r²SCAN+rVV10//rev-vdW-DF2 predicts that Mo(CH₂CHCH₂)₄(g) + 2 CH₃CH₂OH(g) → Mo(s) + 4 CH₃CHCH₂(g) + 2 CH₃CHO(g) (remark: this method missed its lab check, putting depositions too far uphill) has a reaction energy (electronic) of -0.11 eV, a Gibbs free energy change at 200 °C for gaseous reactants and products each at 1 bar of -3.39 eV, a Gibbs free energy change at 300 °C for gaseous reactants and products each at 1 bar of -4.01 eV and a Gibbs free energy change at 400 °C for gaseous reactants and products each at 1 bar of -4.62 eV.
r²SCAN+rVV10//rev-vdW-DF2 gives the reaction RuOF4(g) + SiH(CH3)3(g) → Ru(s) + SiF4(g) + CO(g) + 2 H2(g) + 2 CH3(g) (remark: this method missed its lab check, putting depositions too far uphill) a reaction energy (electronic) of -3.38 eV, a Gibbs free energy change at 200 °C for gaseous reactants and products each at 1 bar of -6.41 eV, a Gibbs free energy change at 300 °C for gaseous reactants and products each at 1 bar of -6.93 eV and a Gibbs free energy change at 400 °C for gaseous reactants and products each at 1 bar of -7.45 eV.
optB88-vdW//rev-vdW-DF2 predicts that the reaction Rh(acac)(CO)2(g) + 5/2 H2(g) → Rh(s) + 4 CO(g) + 3 CH4(g) (acac: acetylacetonate) (remark: this method missed its lab check, putting depositions too far uphill) has a reaction energy (electronic) of 1.18 eV, a Gibbs free energy change at 200 °C for gaseous reactants and products each at 1 bar of -1.44 eV, a Gibbs free energy change at 300 °C for gaseous reactants and products each at 1 bar of -1.99 eV and a Gibbs free energy change at 400 °C for gaseous reactants and products each at 1 bar of -2.52 eV.
rev-vdW-DF2 predicts that the reaction Ir(CH2CHCH2)3(g) + 9/2 N2H4(g) → Ir(s) + 9 HCN(g) + 12 H2(g) (remark: this method missed its lab check, putting depositions too far uphill) has a reaction energy (electronic) of 9.60 eV, a Gibbs free energy change at 200 °C for gaseous reactants and products each at 1 bar of -3.74 eV, a Gibbs free energy change at 300 °C for gaseous reactants and products each at 1 bar of -5.87 eV and a Gibbs free energy change at 400 °C for gaseous reactants and products each at 1 bar of -8.04 eV.